With r2SCAN, we obtain for the titanium–oxygen complex (Ti_Hf–Oᵢ) in monoclinic HfO₂ (ground-state configuration in each charge state) (remark: the supercell may bias an open shell's anisotropy; not checked against measurements) a slope of the formation energy with tensile biaxial strain in the (001) plane (charge +1, Fermi level at the valence band top) of 70 meV/% and a slope of the formation energy with tensile strain under uniaxial stress along [100] (charge +1, Fermi level at the valence band top) of 0 meV/%.